ωB97X-D3(BJ) run on gaseous SbCl2Br, name: bromodichloroantimony finished: center–ligand internuclear distance R(Sb–Cl) = 2.320 angstrom, internuclear separation R(Sb–Br) = 2.466 angstrom, bond angle ∠(Br–Sb–Cl) = 97 °, ∠Cl–Sb–Cl = 97 °